trigonal Al2MoTi3 (space group P-3m1) was studied in r²SCAN, where its electrical resistivity due to phonon scattering at 300 K in the direction of highest conductivity (r²SCAN plus any spin-orbit coupling correction) equals 57.32 μΩ-cm.
cubic BaPdSi (space group P213) was studied in r²SCAN, where its electrical resistivity due to phonon scattering at 300 K in the direction of highest conductivity (r²SCAN plus any spin-orbit coupling correction) equals 38.85 μΩ-cm.
Zr2BN (space group Cmcm) was studied in r²SCAN, where its electrical resistivity due to phonon scattering at 300 K in the direction of highest conductivity (r²SCAN plus any spin-orbit coupling correction) equals 25.67 μΩ-cm.
Within r²SCAN, monoclinic N5Zr6 (space group C2/m) is found to have an electrical resistivity due to phonon scattering at 300 K in the direction of highest conductivity (r²SCAN plus any spin-orbit coupling correction) of 38.23 μΩ-cm.
tetragonal CaPd8 (space group I4/mmm) was studied in r²SCAN, where its electrical resistivity due to phonon scattering at 300 K in the direction of highest conductivity (r²SCAN plus any spin-orbit coupling correction) equals 14.47 μΩ-cm.
Within r²SCAN, Nb2MoB2 (space group P4/mbm) is found to have an electrical resistivity due to phonon scattering at 300 K in the direction of highest conductivity (r²SCAN plus any spin-orbit coupling correction) of 14.04 μΩ-cm.
Within r²SCAN, hexagonal Al2Ge2Na (space group P63/mmc) is found to have an electrical resistivity due to phonon scattering at 300 K in the direction of highest conductivity (r²SCAN plus any spin-orbit coupling correction) of 27.29 μΩ-cm.
tetragonal CoGe3Sr (space group I4mm) was studied in r²SCAN, where its electrical resistivity due to phonon scattering at 300 K in the direction of highest conductivity (r²SCAN plus any spin-orbit coupling correction) equals 20.38 μΩ-cm.
Within r²SCAN, orthorhombic AlScTc (space group Imma) is found to have an electrical resistivity due to phonon scattering at 300 K in the direction of highest conductivity (r²SCAN plus any spin-orbit coupling correction) of 22.87 μΩ-cm.
Within r²SCAN, hexagonal AlSiTi6 (space group P-6m2) is found to have an electrical resistivity due to phonon scattering at 300 K in the direction of highest conductivity (r²SCAN plus any spin-orbit coupling correction) of 58.33 μΩ-cm.
orthorhombic BaGeNi2 (space group Pmmn) was studied in r²SCAN, where its electrical resistivity due to phonon scattering at 300 K in the direction of highest conductivity (r²SCAN plus any spin-orbit coupling correction) equals 11.75 μΩ-cm.
Within r²SCAN, ScTi4N5 (space group Immm) is found to have an electrical resistivity due to phonon scattering at 300 K in the direction of highest conductivity (r²SCAN plus any spin-orbit coupling correction) of 21.67 μΩ-cm.
Ti2NbC (space group C2/m) was studied in r²SCAN, where its electrical resistivity due to phonon scattering at 300 K in the direction of highest conductivity (r²SCAN plus any spin-orbit coupling correction) equals 25.91 μΩ-cm.
Within r²SCAN, hexagonal Ag2MgSr (space group P63/mmc) is found to have an electrical resistivity due to phonon scattering at 300 K in the direction of highest conductivity (r²SCAN plus any spin-orbit coupling correction) of 8.89 μΩ-cm.
La3Ni2Si2N3 (space group I4/mmm) was studied in r²SCAN, where its electrical resistivity due to phonon scattering at 300 K in the direction of highest conductivity (r²SCAN plus any spin-orbit coupling correction) equals 19.66 μΩ-cm.
Within r²SCAN, CaMg3Zn (space group P21/m) is found to have an electrical resistivity due to phonon scattering at 300 K in the direction of highest conductivity (r²SCAN plus any spin-orbit coupling correction) of 9.70 μΩ-cm.